First-principles data

At the r2SCAN+rVV10 level, Cd2BaAsP (P3m1) shows a ⟨V_Bader⟩(Ba) of 26.9 Å³, a ⟨V_Bader⟩(Cd) of 21.8 Å³, a ⟨V_Bader⟩(As) of 31.2 Å³ and a ⟨V_Bader⟩(P) of 29.6 Å³. At the r2SCAN level, Ti3RhAl2N (Fd-3m) shows a lightness (L*) of 75, a color coordinate a* of 4, a CIE b* of 4 and a C*ab of 5. According to r2SCAN+rVV10, radium uranium bromide (RaUBr6) (Cc) has a main component Vzz of the EFG tensor at Ra of 8.33 ×10²¹ V/m² and an EFG asymmetry parameter η at the Ra site of 0.13. At the r2SCAN level, YbSn intermetallic (P4/mmm) shows a reflectivity at 450 nm of 51 %, a reflectivity at 550 nm of 51 %, a reflectivity at 633 nm of 53 % and a reflectivity at 650 nm of 55 %. At the r2SCAN+U level, CuNiF5 (P-1) shows an average electron effective mass of 2.40 m_0. At the r2SCAN+U level, nickel iron oxide (Ni2FeO4) (Fd-3m) shows a shear elastic modulus of 56.0 GPa, an E of 153 GPa, a Poisson's ratio σ of 0.37, a crystal density of 5.60 g/cc, an incompressibility K of 194 GPa and a universal anisotropy factor AU of 1.2. At the r2SCAN level, barium strontium copper oxide (BaSrCuO3) (C2/m) shows an electron effective mass along the b axis of 0.56 m_0 and a mn* at 7° to the bc-plane normal of 18 m_0. According to r2SCAN, LiBa2AlC4N8 (P2_12_12_1) has an average electron effective mass of 2.20 m_0.